Formula & Space group & Functional & Computed VBM–CBM gap [eV] \\
\hline
Br8 Cl16 Cs7 Li1 Pt4 & P2, #3 & HSEsol & 2.54 \\
Ca3SnTe4 & Pm-3m & HSE & 0.69 \\
Ca1 In2 P2 & P$\bar{6}$m2, #187 & HSE06+D3 & 0.80 \\
BiCuO2 & P21/m & r²SCAN & 1.05 \\
Ag6 F32 Gd1 Na1 O8 V8 & P1, #1 & HSE & 0.93 \\
Ge2 Ni1 O6 & P4$_2$/mnm, #136 & HSE & 1.61 \\
Mg39 O40 Pb1 & Fmmm, #69 & HSE & 3.91 \\
Pb2 Sb2 Y1 & R$\bar{3}$m, #166 & r²SCAN & 0.00 \\